We ran hybrid DFT (HSE06) on F on C's site in C (Fd-3m) (charge -2, spin 1/2, about Cs symmetry, nucleus: C with 4 C at 1.53 to 1.55 Å, 3.7 Å from the atom with the most spin) and found that its A_iso(¹³C) is 11.9 MHz, its dipolar part of the ¹³C hyperfine interaction, (A∥ − A_iso)/2 is 0.79 MHz, its spin-up minus spin-down electron count in the atom's Voronoi cell is 0.005 electrons, its s-orbital spin population in the atom's PAW sphere is 0.002 electrons and its l = 1 component of the spin population in the atom's PAW sphere is 0.003 electrons.
When the water-solvated [RuOF₃(OH)(H₂O)] complex (geometry: octahedral, multiplicity: 1) is calculated with ωB97M-V/SMD//B3LYP-D4 with 12 explicit outer waters (remark: a closed shell was kept, though an open one is lower), the summed IAO partial charge of the outer waters is 0.24 e.
When gaseous CCl2Br2 (name: dibromodichloromethane) is calculated with binary-encounter-Bethe (BEB) theory on Hartree-Fock orbitals with an ωB97M-V threshold (remark: not checked against measurements), the total ionization cross section at an incident electron energy of 12 eV is 0.287 Å², the total ionization cross section at an incident electron energy of 15 eV is 2.20 Å², the total ionization cross section at an incident electron energy of 20 eV is 5.83 Å², the total ionization cross section at an incident electron energy of 30 eV is 10.7 Å², the total ionization cross section at an incident electron energy of 50 eV is 14.5 Å² and the total ionization cross section at an incident electron energy of 70 eV is 15.1 Å².
We ran B3LYP-D4/C-PCM on water-solvated SiH(SiH₃)₂-OH (initial state, bond at the dash not yet attacked) and found that its Si-O bond distance (bond to the leaving group) is 1.676 angstrom.